{"formula": "Sr2Pd3Zn", "sg": "P63/mmc", "xc": "DFT (r2SCAN)", "volume [Å³/atom]": 20.4}